formula & space group & system & functional & remark & result & measured \\
\hline
tetragonal Ni2HfSi2 & I4/mmm & (100) face, 5.6 Å slab & r²SCAN & - & electron work function 4.65 eV & - \\
NbMo2Se4Te2 & - & neutral Mo vacancy (next to 6 Se) in a sheet, 27-atom cell, from the pure elements & HSE06 & doubtful: it includes the strain energy of another functional's geometry & energy of formation 5.23 eV & - \\
Pd3Ta & - & (10-10) thin film, thickness ≈ 14 Å, indexed as {10-10} in the underlying hexagonal cell, Pt substituted for the outermost Pd & WC & - & electron work function 5.10 eV & - \\
tetragonal AuO & I41/a & (110) face, 12.0 Å slab & r²SCAN & - & electron work function 6.22 eV & - \\
cubic SnCuRhMg & F-43m & In substitutional on Sn, doped with 25% indium & PBEsol & doubtful & density of electronic states g(E) within roughly 0.4 eV on either side of the Fermi level 0.394 states/eV per atom & - \\
ScGe2TaO8 & I-4m2 & - & DD-PBE0 & - & computed largest eigenvalue gap in the neighborhood of the Fermi level 6.168 eV; computed ε(lowest unoccupied) − ε(highest occupied) 6.168 eV & - \\
wurtzite BeO & P63mc & - & r2SCAN+SOC & - & computed largest eigenvalue gap in the neighborhood of the Fermi level 8.568 eV; computed ε(lowest unoccupied) − ε(highest occupied) 8.568 eV & band gap 10.59 eV (wurtzite) \\
hexagonal CuCaAs & P-62m & - & OFR2 & doubtful: it includes the strain energy of another functional's geometry & heat of formation -0.78 eV atom⁻¹ & - \\